Compound, Space group, Theory, N(EF) [per eV per atom], Unrenormalized Sommerfeld coefficient γ0 [mJ/(mol K²)]
Ba4RhS, C2/m, r2SCAN+rVV10, 0.53, 7.50